{"compound": "Ga₂Pd₂Ba₃", "space_group": "Immm", "method": "r²SCAN", "permittivity at 633 nm (ε1)": -2.9, "permittivity at 633 nm (ε2)": 16}
{"compound": "Bi₄Pd₂Ba₃", "space_group": "C2/m", "method": "r2SCAN+rVV10", "states at the Fermi level [per eV per atom]": 0.19}
{"compound": "ZnCuP₄O₁₂", "space_group": "C2/c", "method": "r2SCAN+U", "quadrupole coupling size (Zn) [MHz]": 20.5, "highest NQR line (Zn) [MHz]": 6.12}
{"compound": "Al₂Zn", "space_group": "I4/mmm", "method": "r²SCAN", "reflectance (450 nm) [%]": 87, "reflectance (550 nm) [%]": 85, "reflectance (633 nm) [%]": 76, "reflectance (650 nm) [%]": 74}